Simulation summary

Crystal  System  Method  Remark  Result
amorphous Ga-Zn oxide (Ga:Zn = 2:1)  O atom (bonded to 2 Ga and 1 Zn at 1.84 to 2.14 Å), defect-free, quenched sample 5  HSE06 on r²SCAN geometries  such values missed their lab check; a learned potential made the glass  ¹⁷O quadrupole coupling C_Q (eQV_zz/h) 4.61 MHz
amorphous ternary oxide containing indium and gallium in a mole ratio of 2 to 1  O atom (bonded to 4 In; 3.00 Å from the defect) at interstitial H (charge -1; as H on metal; nearest metals Ga at 1.5 Å, In at 2.5 Å, Ga at 2.6 Å, Ga at 3.1 Å and In at 3.4 Å)  LAK on r²SCAN geometries  such values missed their lab check; a learned potential made the glass; usually not the lowest form at this charge; includes a lasting rearrangement of the glass  ¹⁷O quadrupole coupling C_Q (eQV_zz/h) 2.88 MHz
amorphous ternary oxide containing indium and zinc in a mole ratio of 1 to 1  O atom (bonded to 4 Zn; 3.64 Å from the defect) at interstitial H (charge +1; as a hydroxyl; nearest metals Zn at 2.5 Å, Zn at 2.5 Å, In at 2.6 Å, Zn at 2.9 Å and Zn at 2.9 Å)  r²SCAN  such values missed their lab check; a learned potential made the glass  ¹⁷O quadrupole coupling C_Q (eQV_zz/h) 2.27 MHz; asymmetry η_Q of the quadrupole coupling tensor 0.82
amorphous ternary oxide containing gallium and zinc in a mole ratio of 5 to 1  O atom (bonded to 3 Ga; 2.47 Å from the defect) at an O vacancy with one H 2.1 Å away (charge -1; as H on metal; the missing O was bonded to 3 Ga; the metals nearest to the vacant site are Ga at 1.5 Å, Ga at 1.7 Å, Ga at 2.5 Å, Ga at 3.5 Å and Zn at 3.5 Å)  r²SCAN  such values missed their lab check; a learned potential made the glass; metals trap two of the electrons; the sign means little, as η is near 1  ¹⁷O quadrupole coupling C_Q (eQV_zz/h) 3.46 MHz; asymmetry η_Q of the quadrupole coupling tensor 0.98
a-In–Ga–Zn–O with cation ratio In:Ga:Zn = 1:4:1  O atom (bonded to 1 Ga and 2 Zn; to 2 Ga and 2 Zn without the defect; 3.06 Å from the defect) at an O vacancy (charge +2; the missing O was bonded to 1 In, 2 Ga and 1 Zn; nearest metals In at 2.4 Å, Ga at 2.5 Å, Zn at 2.7 Å, Ga at 2.8 Å and Zn at 3.2 Å)  HSE06 on r²SCAN geometries  such values missed their lab check; a learned potential made the glass; includes a lasting rearrangement of the glass  ¹⁷O quadrupole coupling C_Q (eQV_zz/h) 3.70 MHz
amorphous In-Ga-Zn oxide (In:Ga:Zn = 3:2:1)  O atom (bonded to 3 In and 1 Ga; 3.33 Å from the defect) at interstitial H (charge -1; as a hydroxyl; nearest metals Ga at 2.4 Å, In at 2.8 Å, Zn at 2.9 Å, Zn at 3.0 Å and Ga at 3.6 Å)  LAK on r²SCAN geometries  such values missed their lab check; a learned potential made the glass; it may ionize in a larger cell; metals trap two of the electrons, and in HSE06 such forms are almost never as stable as charge +1; includes a lasting rearrangement of the glass  ¹⁷O quadrupole coupling C_Q (eQV_zz/h) 3.41 MHz
amorphous ternary oxide containing indium and gallium in a mole ratio of 1 to 5  O atom (bonded to 1 In and 2 Ga at 1.85 to 2.19 Å), quenched structure 5, no defects  r²SCAN  such values missed their lab check; a learned potential made the glass  ¹⁷O quadrupole coupling C_Q (eQV_zz/h) 5.78 MHz; asymmetry η_Q of the quadrupole coupling tensor 0.56
a-In–Ga–Zn–O with cation ratio In:Ga:Zn = 1:2:1  O atom (bonded to 1 In, 1 Ga and 1 Zn at 1.80 to 2.14 Å), quenched structure 8, no defects  r²SCAN  such values missed their lab check; a learned potential made the glass  ¹⁷O quadrupole coupling C_Q (eQV_zz/h) 5.35 MHz; asymmetry η_Q of the quadrupole coupling tensor 0.52